First-principles data

low-density a-InGaZnO4 (ρ = 4.75 g/cm³), In atom (bonded to 5 O and 1 H; to 6 O without the defect; 1.96 Å from the defect) at an O vacancy holding one H (charge -1; as H on metal; the missing O was bonded to 3 In; nearest metals In at 2.0 Å, In at 2.2 Å, In at 2.3 Å, Ga at 3.2 Å and Zn at 3.6 Å) | HSE06 on r²SCAN geometries (remark: such values missed their lab check, which had only other elements; a learned potential made the glass; it may ionize in a larger cell; metals trap two of the electrons, and in HSE06 such forms are almost never as stable as charge +1; the sign means little, as η is near 1) | ¹¹⁵In NQCC (C_Q): -234 MHz